We ran GGA-PBEsol on VNiSi3 (space group P2/m) and found that its density is 4.711 g/cm³, its mean distance to the nearest neighbour is 2.244 Å, its lattice constant a is 3.796 Å, its lattice constant b is 3.542 Å, its lattice constant c is 10.34 Å and its β of the conventional cell is 100.6 °.